Simulation summary

Calculations on H_i defect in amorphous In-W oxide, cation ratio In:W = 5:1 (charge +1 (hydroxyl), O–In bond lengths 2.21, 2.23 and 2.24 Å, H to next O 1.57 Å) with r2SCAN (remark: a learned potential made the glass; this method's wavenumbers just missed their lab check) yield a harmonic O-H stretching frequency of 3064 cm-1, a d_O-H of 0.996 angstrom and a Bader net charge on hydrogen of 0.61 e. With HSE06 ΔSCF on r²SCAN geometries, we obtain for an O atom (of a hydroxyl; neighbours Zn at 1.96 Å (which has 5 O), Zn at 2.02 Å (4 O), Zn at 2.03 Å (4 O); H at 0.968 Å; 0.97 Å from the defect) at interstitial H (charge +1; as a hydroxyl; nearest metals Zn at 2.5 Å, Zn at 2.6 Å, Zn at 2.6 Å, Zn at 2.7 Å and Zn at 2.9 Å) in amorphous In-Zn-O with In:Zn = 1:2 (remark: a learned potential made the glass; without the cell's charged background, about 0.2 eV higher per unit of positive charge) an O 1s core-level binding energy shift relative to the O average in the defect-free film of 1.92 eV.